At the r2SCAN+rVV10 level, the reaction N-SiH2(NHtBu)* + H → N-SiH2* + tBuNH2 (ligand's removal by a hydrogen atom; following N-H* + SiH2(NHtBu)2 → N-SiH2(NHtBu)* + tBuNH2; the grafted Si is bonded to one NH of the surface) on β-Si3N4(0001) terminated with 6.0 NH2 and 6.0 NH groups per nm² (simulation cell of area 1.50 nm²) shows an E_HOMO (slab, vs. vacuum, before reaction) of -4.35 eV and an energy of the slab's lowest unoccupied state relative to the vacuum level before reaction of -0.59 eV.

According to r2SCAN+rVV10, the reaction O-Y(MeCp)2* + H2O → O-Y(MeCp)(OH)* + MeCpH (co-reactant's ligand exchange; following O-H* + Y(MeCp)3 → O-Y(MeCp)2* + MeCpH; the grafted Y is bonded to one O and one OH of the surface) on α-cristobalite SiO2(101) with 4.9 single silanols per nm² (1.63 nm² cell) has a vacuum-aligned highest occupied eigenvalue of the slab in the final state without any gas-phase product of -6.01 eV, a vacuum-aligned lowest empty level of the slab after reaction and purge of any gaseous product of -1.85 eV and a net change over the step in the simulation cell's out-of-plane dipole (positive outwards, initial surface to final surface, any gas-phase product removed) of 0.00 e Å.

According to r2SCAN+rVV10, the etch step (*Si)2(*SiH)SnH + H(g) → (*Si)(*SiH)SnH2 + *Si• (H• breaking the Sn-Si back bond, from the Sn side; Sn in place of the reacting Si atom) on Si(100)-(2×1), with one H on each dimer atom (1.18 nm² cell) (remark: its k-points omit Γ, so the gap may be too wide) has a HOMO level of the slab before the etch step (E_vac = 0) of -5.16 eV and a slab LUMO energy vs. vacuum before the reaction step of -3.50 eV.

According to r2SCAN+rVV10, the etch step (*Ge)2(*SiH)Ge• + FNO(g) → (*Ge)2(*SiH)GeF + NO(g) (the dangling bond taking F from FNO) on H/Si0.5Ge0.5(100)-(2×1) at a coverage of one H on each dimer atom (in-plane cell area of 1.22 nm²) (remark: its k-points omit Γ, so the gap may be too wide; one random arrangement of the alloy) has a HOMO level of the slab before the etch step (E_vac = 0) of -4.99 eV, a slab LUMO energy vs. vacuum before the reaction step of -4.10 eV, a vacuum-aligned highest occupied level of the product slab, free of gaseous products of -5.38 eV and a lowest unoccupied eigenvalue of the reacted slab, referenced to the vacuum level, with no gas-phase products present of -3.73 eV.